Compound, Case, Theory, Remark, Result
amorphous SiO2 with 4.1×10¹⁴ OH/cm², "reaction O-H* + Ru(EtCp)(dmpd) → O-Ru(EtCp)* + Hdmpd (Ru(EtCp)(dmpd) = (2,4-dimethylpentadienyl)(ethylcyclopentadienyl)ruthenium) at a full inhibitor layer of butylphosphonic acid (bound by BuPO3H2 + OH* → PC4H10O3* + H2O; 3.4 per nm²), surface cell area 1.45 nm², p = 10 Pa", transition-state theory on ωB97M-V//r2SCAN+rVV10, "not checked against measurements; from a constrained structure, not a true saddle; one patch of a glass that a learned potential made; the final products' energy is unknown; the slab has a lower form; with estimated vibrations", "log10 of the net turnover frequency in s⁻¹ at 150 °C, neglecting competing reactions -32.3; log10 of the net turnover frequency in s⁻¹ at 250 °C, neglecting competing reactions -26.4; log10 of the net turnover frequency in s⁻¹ at 350 °C, neglecting competing reactions -22.4"
amorphous Si3N4 with 4.3 NH2 and 4.3 NH per nm², "reaction NH2* + MeSH → SMe* + NH3 (MeSH = methanethiol), 1.16 nm² cell, gas at 10 Pa", transition-state theory on rev-vdW-DF2//r2SCAN+rVV10, this method missed its lab check on sticking probabilities; its edge-sharing tetrahedra may be unusually reactive; one patch of a glass that a learned potential made; the slab has a lower form, "log10 of the net turnover frequency in s⁻¹ at 150 °C, neglecting competing reactions -6.9; log10 of the net turnover frequency in s⁻¹ at 250 °C, neglecting competing reactions -5.6; log10 of the net turnover frequency in s⁻¹ at 350 °C, neglecting competing reactions -4.7; log10 of the net turnover frequency in s⁻¹ at 450 °C, neglecting competing reactions -4.0"
clean Ru(0001), "reaction Ru(EtCp)2 → C14H17Ru* + H* (by C-H scission; Ru(EtCp)2 = bis(ethylcyclopentadienyl)ruthenium) at a full inhibitor layer of trichloro(propyl)silane (bound by Si(nPr)Cl3 → SiC3H7Cl* + 2 Cl*; 1.3 per nm²), surface cell area 1.57 nm², p = 10 Pa", transition-state theory on rev-vdW-DF2//r2SCAN+rVV10, "not checked against measurements; from a constrained structure, not a true saddle; the inhibitors move aside, over an unknown barrier; with estimated vibrations", "log10 of the net turnover frequency in s⁻¹ at 150 °C, neglecting competing reactions 4.2; log10 of the net turnover frequency in s⁻¹ at 250 °C, neglecting competing reactions 4.1; log10 of the net turnover frequency in s⁻¹ at 350 °C, neglecting competing reactions 4.1"